According to PBEsol, LaNi2P2 (I4/mmm) (at 6 GPa) has a lowest optical phonon frequency at Γ (imaginary shown as negative) of 111.1 1/cm.
According to LDA (VWN), the tungsten telluride WTe2 (#160) has a calculated lowest direct bandgap of 1.046 eV.
At the PBEsol level, MgPt3In2 (P-3m1) shows an isotropically averaged Drude plasma energy of 7.505 eV, an intraband plasma energy for polarisation parallel to the basal plane of 7.551 eV, an intraband plasma frequency ω_p (E ∥ c) of 7.413 eV, a direction-averaged resistivity scaling figure of merit (ρ_0λ) of 8.694 10⁻¹⁶ Ω m², an in-plane ρλ product of 8.568 10⁻¹⁶ Ω m² and a c-axis resistivity scaling figure of merit (ρ_0λ) of 8.958 10⁻¹⁶ Ω m².
According to PBEsol, In3Ga2As4Bi (#160) has an average volume per atom of 27.7 A^3/atom.
According to PBEsol, the barium strontium indium oxide Ba2SrInO (#123) has a density of electronic states g(E) within roughly 0.2 eV on either side of the Fermi level of 0.708 states/eV per atom, a G_Hill of 22.07 GPa, an aggregate Young's modulus Y (VRH) of 55.44 GPa, an elastic constant C11 of 62.88 GPa, an elastic constant C12 of 16.00 GPa and an elastic constant C13 of 30.26 GPa.
According to PBEsol, intermetallic ZrRu2In (#65) has a calculated E_g of 0.00 eV.
According to r2SCAN, Ga2AsBi (I-42d) (on the lattice of Al2AsBi) has a lowest optical phonon frequency at Γ (imaginary shown as negative) of 50.19 1/cm.
According to r2SCAN, MgTaCu2 (P4/mmm) has an average volume per atom of 14.9 A^3/atom.
According to HSE06, B2S3 (#36) (+1% axial strain along [100] at fixed cross-section) has a calculated E_g of 3.09 eV. As measured, unstrained B2S3 (phase not stated) has a band gap of 3.7 eV.
At the PET-OMat-S (machine-learned potential) level, Hf3SnO8 (C2/m) shows a lowest optical phonon frequency at Γ (imaginary shown as negative) of 82.00 1/cm.
According to r2SCAN, Cr5Te (Cmmm) (at 8 GPa) (remark: without LO-TO splitting) has an ω_max(Γ) of 340 1/cm.
At the r2SCAN level, intermetallic VPtGa (#216) (constrained to the NbPtGa lattice) shows a calculated E_g of 0.44 eV.